Calculated properties

crystal	space group	system	method	computed band gap [eV]	lab value
Li$_{2}$NbOsS$_{6}$	R$\bar{3}$, #148	-	r2SCAN	0.0	-
γ-CuI	F-43m	at 2 GPa	SCAN	1.6	CuI (sphalerite, F-43m) at ambient pressure: band gap 3.06 eV (298 K)
ScB$_{3}$N$_{4}$	Imm2, #44	at 3 GPa	HSE06	2.9	-
SnSi$_{3}$	P2$_{1}$/m, #11	-	SCAN	0.0	-
InAl2As3	Imm2	-	HSE06@PBE	1.8	-
PZT 50/50	P4/mmm, #123	-	PBE	1.7	-
tetragonal BaC2	I4/mmm	-	rSCAN	1.9	-
MnAl2O4 spinel	Fd-3m	-	LDA+U	3.2	-
ZrHfO$_{4}$	P$\bar{4}$m2, #115	on the lattice of ZrTiO4	PBE	4.4	-
AgLiNb2O6	R3	-	HSE06@PBE	4.3	-
YGaAl$_{2}$O$_{6}$	R3, #146	R3 order with 100% unlike pairs	r2SCAN	4.8	-
HfSiO4	R-3m	+1.5% biaxial strain in the (0001) plane	HSE06@PBE	6.3	unstrained HfSiO4 (amorphous): band gap 6.0 eV